crystal; space group; case; method; result
Mg2ZnWO6; R3; -; B1WC; "theoretical widest gap near the Fermi level 4.416 eV; theoretical gap between filled and empty levels 4.416 eV"
intermetallic AuAg₄; R3̄m, rhombohedral; -; PET-OMAD-S (machine-learned potential); "shear modulus (Hill average) 39.05 GPa; Young's modulus (Hill average) 106.0 GPa; elastic constant C11 184.1 GPa; elastic constant C12 100.1 GPa; elastic constant C13 87.04 GPa; elastic constant C33 193.5 GPa"
intermetallic Mg₃Ag₄Al; I4/mmm, tetragonal; Cd_{Mg} center (14-fold site), 1 in 15; hybrid DFT (HSE06); density of states within about 0.4 eV of the Fermi level 0.208 states/eV per atom
Rb₄Hg₂O (rubidium mercury oxide); C2/m, monoclinic; -; DFT (r2SCAN); "lattice constant a 17.38 Å; lattice constant b 4.283 Å; lattice constant c 7.267 Å; density 4.660 g/cm³; mean distance to the nearest neighbour 2.801 Å; β of the conventional cell 90.77 °"